non-crystalline In–Ga–Zn oxide with [In]:[Ga]:[Zn] = 2:1:1, O atom (neighbours In at 2.07 Å (which has 5 O), In at 2.12 Å (6 O), In at 2.15 Å (6 O)), defect-free, melt-quenched sample 1, broadened by 1 eV, energy scale aligned to the experimental peak of ZnO; LAK with a full core hole on r2SCAN geometries (remark: not checked against measurements; a learned potential made the glass); peak cross-section of the O K-edge absorption (1st of 5 peaks): 0.88 Mb; peak cross-section of the O K-edge absorption (2nd of 5 peaks): 0.65 Mb; peak cross-section of the O K-edge absorption (3rd of 5 peaks): 0.68 Mb; peak cross-section of the O K-edge absorption (4th of 5 peaks): 0.47 Mb; peak cross-section of the O K-edge absorption (5th of 5 peaks): 0.44 Mb
NH at the S site of a free-standing CdI2-type (1T) HfS2 monolayer; rev-vdW-DF2 (remark: not checked against measurements); formation energy when neutral (from N2 gas, H2 gas and α-S): 0.04 eV
HfSiO4 (I41/amd), vacancy of Si, charge +1, spin 3/2, about Cs symmetry, nucleus: Si with 4 O at 1.63 Å, 3.69 Å from the atom with the most spin; PBEsol on HSE06 geometries (remark: this charge is never the stable one; a lower, rearranged state exists; the state is in doubt; the ground state is unsure); net spin on the atom (in its Voronoi cell): 0.011 electrons
non-crystalline In–Ga–Zn oxide with [In]:[Ga]:[Zn] = 1:1:4, O atom (bonded to 2 Ga and 2 Zn; 3.24 Å from the defect) at an O vacancy (charge +2; the missing O was bonded to 1 In, 1 Ga and 2 Zn; nearest metals Ga at 2.0 Å, Zn at 2.1 Å, Zn at 2.6 Å, In at 2.7 Å and Zn at 3.2 Å); LAK on r2SCAN geometries (remark: such values missed their lab check; a learned potential made the glass; includes a lasting rearrangement of the glass); quadrupole coupling C_Q of ¹⁷O: 2.75 MHz
amorphous SiO2 with 4.1 OH per nm², reaction O-H* + Hf(MeCp)2Me(OMe) → O-Hf(MeCp)2(OMe)* + CH4 (Hf(MeCp)2Me(OMe) = methoxo(methyl)bis(methylcyclopentadienyl)hafnium) at a full inhibitor layer of bis(dimethylamino)dimethylsilane (bound by SiMe2(NMe2)2 + H* → SiC4H12N* + C2H7N; 2.1 per nm²), 1.45 nm² cell; rev-vdW-DF2//r2SCAN+rVV10 (remark: not checked against measurements; one patch of a glass that a learned potential made; the slab has a lower form); transition-state energy (relative to the separated reactants): 0.66 eV; activation barrier (from the adsorbed state): 1.54 eV; shift of the transition-state energy by the inhibitor (inhibited less uninhibited surface, each at its best site): 1.38 eV; reaction energy (from the separated reactants to the adsorbed products): 0.07 eV; reaction energy (from the separated reactants to the separated products): -0.75 eV
V_Al on the Al/Rh-terminated (211) surface of CsCl-type RhAl, ideal bulk-truncated surface; r2SCAN meta-GGA (remark: not checked against measurements; this ideal face wouldn't be stable in equilibrium); effective formation energy (against the bulk, stoichiometric crystal at 300 °C): 1.22 eV
bare Si(001)-2×1 surface with one C atom buried just below the reaction site, reaction SiH3CH3(g) → SiH2CH3* + H* (dissociative adsorption) at the two atoms of one dimer (bare Si and bare Si), 2.36 nm² slab cell; rev-vdW-DF2//r2SCAN+rVV10 (remark: not checked against measurements); adsorption energy before reaction (negative if bound): -0.56 eV; reaction energy (from the separated reactants to the product): -2.24 eV
bare Ru(0001) versus amorphous HfO2 with 6.7 OH per nm², initial uptake of (cyclopentadienyl)tris(dimethylamido)hafnium after the inhibitor (dimethylamino)trimethylsilane (100 Pa; a full layer wherever it stays), precursor at 10 Pa; transition-state theory on optB88-vdW//r2SCAN+rVV10 (no better than guessing on published processes) (remark: r2SCAN+rVV10 missed its lab check on sticking probabilities; first steps on ideal surfaces, not a film's selectivity; one patch of a glass that a learned potential made; this approach missed its lab check on selectivity; uptake on HfO2 is rough; uptake on Ru(0001) may be too high); log10 of the uptake rate on Ru(0001) over that on HfO2 (150 °C): 9.3; log10 of the uptake rate on Ru(0001) over that on HfO2 (250 °C): 7.6
Mn-substituted polar orthorhombic HfO2 with Mn on 9.38% of cation sites and 4.69% of the O sites vacant to compensate it, fully relaxed, single Hf29Mn3O61 SQS; DFT (PBEsol) (remark: the polar phase is strongly distorted; linear only in small fields); mean static permittivity (at fixed strain): 30.0; static permittivity along the long axis a (at fixed strain): 23.2; static permittivity along b (at fixed strain): 27.0; static permittivity along the polar axis c (at fixed strain): 39.9
bare Ru(0001), reaction Ru(chd)(CO)3 → C9H7O3Ru* + H* (by C-H scission; Ru(chd)(CO)3 = tricarbonyl(1,3-cyclohexadiene)ruthenium) at a full inhibitor layer of (dimethylamino)trimethylsilane (bound by SiMe3(NMe2) → SiC5H14N* + ½ H2; 1.9 per nm²), 1.57 nm² cell; r2SCAN+rVV10 (remark: the inhibitors move aside, over an unknown barrier); Bader charge of the reacting Ru atom at the transition state: 0.02 e; Bader charge of the reacting C atom at the transition state: -0.23 e; Bader charge of the reacting H atom at the transition state: 0.01 e
low-density amorphous InGaZnO4 (mass density 5.24 g/cm³) containing an H_i defect; HSE06 (relaxed in HSE06) (remark: a learned potential made the glass; not checked against measurements; some of its traps are shallow in r2SCAN, and may ionise in a larger cell); standard deviation over sites of the energy as a hydroxyl beside two trapped electrons less that as a hydride (charge -1): 0.38 eV
bare α-Al2O3(0001), surface Al atom (bonded to 3 O, and to F of the adsorbate; 0.2 Å above the adsorbate-free surface's top heavy atom) beside intact adsorbed octafluorocyclobutane, coverage 0.73 per nm²; r2SCAN+rVV10; shortest bond length Al-O: 1.69 Å; longest bond length Al-O: 1.70 Å; bond length Al-F (to the adsorbate): 2.06 Å
one Zn atom on free-standing monolayer GaSe with one Se vacancy in the upper face; rev-vdW-DF2 on r2SCAN+rVV10 geometries (remark: the same calculation in r2SCAN+rVV10 missed its lab check; may not be converged); energy relative to the free atom (at the transition state for passing through): 0.94 eV; energy relative to an adatom on the pristine sheet (at the transition state for passing through): 1.05 eV
gas-phase reaction BH2(NMe2) → BH3 + MeN=CH2; ωB97M(2)//ωB97M-V (remark: not checked against measurements; the saddle lies below the separated products); activation enthalpy at 298 K (one step): 235.3 kJ/mol
dissociative electron ionisation of an isolated GeCl2(NH3) molecule into GeCl(NH3)⁺, atomic chlorine and 2 outgoing electrons; r2SCAN-D4//ωB97X-D3(BJ) (remark: not checked against measurements); thermochemical threshold energy at 0 K: 10.53 eV
reaction Al(N(CH3)2)(Cp)* → Al(Cp)* + N(CH3)2* on Al-terminated Al3Ti(110); harmonic transition-state theory on r2SCAN+rVV10//rev-vdW-DF2 (remark: the same calculation in rev-vdW-DF2 missed its lab check on barriers); log10 of the forward rate constant in s⁻¹ (200 °C): 3.3; log10 of the forward rate constant in s⁻¹ (300 °C): 5.1; log10 of the forward rate constant in s⁻¹ (400 °C): 6.4; log10 of the backward rate constant in s⁻¹ (300 °C, per site at unit coverages): 5.9
Si nitride Si-N bond cleavage by F⁻ (Si(NH2)3-NHSiH3 cluster, water as solvent), 1 M etchant, 3 more waters treated explicitly, associative channel; r2SCAN-D4/SMD//B3LYP-D4 (remark: this method missed its lab check; the change with temperature is unreliable; ωB97M-V's Si-N barriers are far below those from measured etch rates); log10 of the Eyring rate per bond in s⁻¹ (80 °C, 1 mol/L of etchant): -0.3
aqueous-phase Si–O bond scission by H3PO4 + H3O⁺ in the SiO2 model cluster Si(OH)3-OSi(OH)3, associative mechanism, 3 additional explicit waters, preformed etchant complex at 1 mol/L; ωB97M-V/SMD//B3LYP-D4 (remark: this method missed its lab check; the change with temperature is unreliable); Gibbs energy barrier at 80 °C (largest rise from the reactants or any minimum reached first): 78.1 kJ/mol; log10 of the Eyring rate per bond in s⁻¹ (80 °C, 1 mol/L of preassociated etchant): 1.3; Gibbs energy barrier at 160 °C (largest rise from the reactants or any minimum reached first): 97.1 kJ/mol; log10 of the Eyring rate per bond in s⁻¹ (160 °C, 1 mol/L of preassociated etchant): 1.3
Cl monomer on the bare TiN(111) surface with Ti termination; transition-state theory on r2SCAN+rVV10 with rev-vdW-DF2's prefactor (remark: this method missed its lab check on barriers; the program warned about an electronic state; the slab's magnetism may be an artefact); rate per path of hopping in the easiest direction (25 °C): 6.2e+06 s⁻¹; rate per path of hopping in the easiest direction (100 °C): 8.9e+07 s⁻¹; rate per path of hopping in the easiest direction (250 °C): 1.8e+09 s⁻¹; rate per path of hopping in the easiest direction (400 °C): 9.8e+09 s⁻¹
amorphous HfO2 on amorphous In3GaZn2O8, Hf atom (bonded to 6 O at 1.97 to 2.24 Å; 2.5 Å from the defect's centre; 0.6 Å into the amorphous HfO2 from the interface) at an O vacancy (charge +2; 1.6 Å into the amorphous In3GaZn2O8 from the interface) in a stack; HSE06 ΔSCF (remark: atoms' shifts narrowly missed their lab check; one small model of the interface; includes a wider rearrangement of the stack; the frozen core made Hf's shifts 21% too large in test molecules); core-level Hf 4f binding-energy shift (relative to the same atom without the defect): 0.33 eV
amorphous In-Ga-Zn oxide (In:Ga:Zn = 2:1:3), O atom (bonded to 3 Zn; 3.31 Å from the defect) at an O vacancy holding one H (charge -1; as H on metal; the missing O was bonded to 1 In, 2 Ga and 1 Zn; nearest metals Ga at 1.3 Å, In at 1.7 Å, Zn at 2.7 Å, Ga at 3.1 Å and Zn at 3.3 Å); r2SCAN meta-GGA (remark: not checked against measurements; a learned potential made the glass; metals trap two of the electrons, and in HSE06 such forms are almost never as stable as charge +1; without the cell's charged background, about 0.2 eV higher per unit of positive charge; with the core hole its sign may differ); initial-state O 1s binding-energy shift (relative to its element's mean in the defect-free film): -0.39 eV; initial-state O 1s binding-energy shift (relative to the same atom without the defect): -0.23 eV
interstitial Mg atom in hydrogenated amorphous silicon containing 10 at.% hydrogen, averaged over the lowest-energy site in each cell; PBEsol on r2SCAN geometries (remark: not checked against measurements; a learned potential made the glass); transition level above valence band (+2/0): 0.11 eV
Cl/β-Si3N4(10-10) (13.6 adatoms per nm² on the initially bare surface), reaction 1/2 Cl2(g) → Cl(surface), lateral cell area of 1.32 nm²; r2SCAN+rVV10 (remark: not checked against measurements; a rebuilt layer, which a real surface needn't reach); mean reaction energy (from zero up to this coverage): -0.98 eV; mean reaction energy (from 9.1 per nm² up to this coverage): 0.50 eV
Br loss from adsorbed MoO2NBr to give MoO2N* and Br* on β-Mo2N(001) with Mo/N termination; r2SCAN+rVV10//rev-vdW-DF2 (remark: this method puts whole depositions too far uphill); reaction energy (each species adsorbed separately): -0.29 eV